formula	case	method	shortest Sn bond length at the most stable site at the domain wall [angstrom]	QTAIM (Bader) net charge of Sn at its lowest-energy position at the domain wall [e]	distance from Sn to its nearest bonded neighbour in the preferred domain [angstrom]	Bader charge of Sn in its preferred domain [e]
Sn in place of Al at the 180° domain wall on (10-10) in wurtzite AlN	the zigzag inversion boundary IDB*, charge +1, one defect per 93 Å² of wall	r2SCAN+rVV10	2.02	2.05	2.02	2.05